With a mean-field microkinetic model on optB88-vdW//rev-vdW-DF2 (worse than guessing on published processes), we obtain for the Mo(CH2CHCHCH2)3/N2H4 thermal ALD process for Mo on Mo(110) (doses: 10 Pa for 2 s then 100 Pa for 10 s, with 5 s purges) (remark: this model missed its lab check; the precursor already loosens a ligand as it lands; the model has no sink for the precursor's carbon, so any that stays limits growth; saturation is unsure, as dense layers rebuild the surface; no growth of Mo, with solid MoN favoured; that may be false, as this functional puts deposition too far uphill; not yet steady) a net Mo growth per cycle (100 °C) of 0.00 atoms/nm².